DFT results

GaN, (Mn_{Ga}–Li_{Ga}) defect complex, charge -2, spin 2, about Cs symmetry, nucleus: Ga with 4 N at 1.92 to 1.96 Å, 3.2 Å from the atom with the most spin, mean of 2 alike | PBEsol on HSE06 geometries (remark: the isotropic part lacks core polarization) | A_iso(⁶⁹Ga): 14.9 MHz | anisotropic part (A∥ − a_iso)/2 of the ⁶⁹Ga hyperfine interaction: 0.84 MHz
beta-Ga2O3, (Ti_{Ga}–Al_{Ga}) defect complex, charge 0, spin 1/2, on the Ga site with 6 O at a mean 2.00 Å and the Ga site with 6 O at a mean 2.00 Å, about C1 symmetry, nucleus: Ga with 4 O at 1.83 to 1.87 Å, 3.44 Å from the atom with the most spin | DD-PBE0 on HSE06 geometries (remark: rough, as it's sensitive to the k-mesh; the isotropic part lacks core polarization) | A_iso(⁶⁹Ga): 9.81 MHz | anisotropic part (A∥ − a_iso)/2 of the ⁶⁹Ga hyperfine interaction: 0.61 MHz